DFT results

According to r2SCAN, Na$_2$Pd$_2$N (P4/mmm, #123) has a density of 5.76 g/cm³, an energy above competing phases of 164 meV/atom, a cohesive energy of 3.02 eV/atom and a states at Fermi level of 0.44 per eV per atom.

According to r2SCAN, Mg3Ni2 (Cmmm) has a volume of 16.1 Å³ per atom.

According to r2SCAN+rVV10, K$_2$ZnTe$_2$ (P4$_2$/mcm, #132) has a net magnetic moment of 0.00 μB per atom.

At the r2SCAN level, the Au$_4$HgSb$_{12}$ (310) surface (Im$\bar{3}$, #204) shows a work function of 4.66 eV.

At the r2SCAN+rVV10 level, MgB$_2$N$_2$ (R$\bar{3}$m, #166) shows a shear modulus of 241 GPa and a Young's modulus of 553 GPa.

At the r2SCAN level, ordered W$_{0.5}$Mo$_{1.5}$N$_3$ (P6$_3$/mcm, #193) shows a formation energy of -0.57 eV per atom.

According to HSE06, Zn8SeS7 (Pm) has a calculated band gap of 3.10 eV.

At the r2SCAN+rVV10 level, Cd16TeS15 (Im-3m) shows a formation energy of -0.71 eV per atom.

According to B3LYP, BeCd$_7$SnSi$_7$As$_{12}$P$_4$ (P1, #1) has an energy above competing phases of 42 meV/atom.

At the r2SCAN level, silica (SiO$_2$) (I4/mmm, #139) (face: (1 0 0)) shows a surface energy of the lowest termination of (100) of 1.09 J/m².

According to r2SCAN, the K$_2$Zr$_3$Pd$_9$P$_7$ (41$\bar{5}$0) surface (P$\bar{6}$, #174) (remark: perhaps lowered by a distortion) has a surface energy of 1.00 J/m².

According to r2SCAN, the La$_5$Sc$_3$O$_{12}$ (121) surface (P$\bar{1}$, #2) has a surface energy of 1.05 J/m².

At the r2SCAN level, Sr$_2$CaAl$_2$N$_4$ (C2/c, #15) shows a net magnetic moment of 0.00 μB per atom.

According to r2SCAN, the (10-11) surface of Pr3Sm2Ge3 (P63/mcm) has a surface energy of 1.02 J/m².

At the r2SCAN+U+rVV10 level, YMoO3 (Pnma) shows an elongation of the equilibrium shape of 1.01, a flatness of the equilibrium shape of 1.03, a share of the equilibrium shape on its main form of face of 50 %, a mean surface energy of the equilibrium shape of 1.90 J/m², a formation energy of a 5 nm particle of -2.800 eV per atom and a sphericity of the equilibrium shape of 0.95.

According to HSE06, TlBi$_8$In$_2$RhTa$_4$O$_{28}$ (P1, #1) has a net magnetic moment of 0.00 μB per atom.